Mo(110) (clean surface), reaction Mo(C6H6)2 → C12H11Mo* + H* (by C-H scission) at a full inhibitor layer of bis(dimethylamino)dimethylsilane (bound by SiMe2(NMe2)2 → SiC6H17N2* + ½ H2; 2.0 per nm²), less one molecule per cell,, 1.54 nm² cell, gas at 10 Pa
functional: transition-state theory on optB88-vdW//r²SCAN+rVV10
remark: not checked against measurements; an unconfirmed saddle; its electronic state is in doubt; the inhibitors move aside, over an unknown barrier; with estimated vibrations
log10 of the backward rate constant (s⁻¹) at 250 °C: 11.9

amorphous HfO2 with 6.7 OH per nm², reaction O-H* + Hf(OtBu)4 → O-Hf(OtBu)3* + tBuOH (Hf(OtBu)4 = tetrakis(tert-butoxo)hafnium) at a full inhibitor layer of butanethiol (bound by BuSH + OH* → C4H9S* + H2O; 3.3 per nm²), 1.19 nm² cell, gas at 10 Pa
functional: transition-state theory on HSE06-D3(BJ)//r²SCAN+rVV10
remark: not checked against measurements; a surface atom is drawn up, over an unknown barrier; an unconfirmed saddle; one patch of a glass that a learned potential made; with estimated vibrations
log10 of the backward rate constant (s⁻¹) at 250 °C: 10.0
log10 γ (γ = reaction probability per collision) at 250 °C: -16.6